DFT results

Compound & Symmetry & Functional & Enthalpy of formation [eV atom⁻¹] \\
\hline
LiAg2VO4 & P21/c & r2SCAN meta-GGA & -1.67 \\
Ti$_{3}$Cu$_{3}$Sb$_{4}$ & P4/mmm & r²SCAN+rVV10 & -0.06 \\
(O$_{2}$)$_{2}$Al$_{4}$(F$_{2}$)F$_{14}$ & P-1 & r²SCAN+rVV10 & -2.62 \\
Rb$_{3}$SbTe$_{3}$Se & R3m & r²SCAN+rVV10 & -0.86 \\
Cs4CuGaPo4 & I222 & r²SCAN+rVV10 & -0.80 \\
Zn$_{3}$In$_{2}$N$_{4}$ & C222$_{1}$ & r2SCAN meta-GGA & 0.03 \\
Ti$_{5}$Ge & Cmmm & r2SCAN meta-GGA & -0.28 \\
Sc$_{2}$Co$_{2}$In & P4/mbm & r2SCAN meta-GGA & -0.29 \\
FeGa$_{2}$Ge & Cmc2$_{1}$ & r2SCAN meta-GGA & 0.06 \\
MgZr$_{2}$O$_{5}$ & Cmcm & r2SCAN meta-GGA & -3.51 \\
GaMoO$_{2}$ & P2$_{1}$/m & r2SCAN meta-GGA & -1.61 \\
Fe$_{9}$Sn & I4/m & r2SCAN meta-GGA & 0.05 \\